{"formula": "Y4Hf3", "sg": "I4/mmm", "xc": "GGA-PBEsol", "V/N [Å^3/atom]": 26.2}
{"formula": "orthorhombic ordered Sn₀.₅Ge₀.₅O₂", "sg": "Cmmm", "case": "-1.2% (100) biaxial strain", "xc": "r²SCAN", "d_max from Ge to its first coordination shell [Å]": 1.919, "out-of-plane strain normal to (100) [%]": 0.559}